Calculated properties

Ta5NbN3 in Cm by DFT (PBE) -> a-axis length 5.309 Å, cell length b 9.217 Å, lattice constant c 4.964 Å
RuCo₂NiSi₈ in P4/mmm by DFT (PBEsol) -> a-axis length 5.359 Å, lattice constant c 5.507 Å
Sr₂HfZrO₆ in I4/m by SevenNet-l3i5+D3(BJ) (machine-learned potential) (remark: doubtful: the cell and its end members may not have kept one structure) -> SrZrO₃–SrHfO₃ mixing energy (I4/mcm endmembers as reference) -0.346 meV per atom
thallium gallium telluride in I4/mcm by BLYP -> bulk modulus 20 GPa